First-principles data

compound  space group  method  result  measured
tungsten trioxide  P63cm  DFT-r2SCAN  ab-plane effective electron mass 3.3 m0; electron effective mass along c 0.37 m0  WO3 (P21/c): electron mass = 0.9 m_e (298 K, approximate value)
Rh5Be6Zn  Immm  DFT-r2SCAN  Vzz(Zn) -3.32 ×10²¹ V/m²; ηQ(Zn) 0.95; absolute value of eQV_zz/h at the zinc nucleus 9.81 MHz; frequency of the uppermost Zn NQR line 2.62 MHz  -